SiFI3 on a C54 TiSi2(131) surface terminated by both Si and Ti atoms (indexed with a < b < c) | rev-vdW-DF2 (remark: an adsorbate has partly split; close to its periodic image, so may depend on the cell's size; some starts fell apart, so it may be short-lived) | shortest bond from adsorbate F to surface Ti 2.10 Å | shortest bond from adsorbate Si to surface Si 2.56 Å | shortest bond from adsorbate I to surface Ti 2.72 Å | F-Si bond length within the adsorbate 1.77 Å | longest Si-I bond length within the adsorbate 3.03 Å